Compound & Space group & Functional & Volume [Å³/atom] \\
\hline
VTaB$_{4}$ & P6/mmm & r2SCAN+rVV10 & 8.4 \\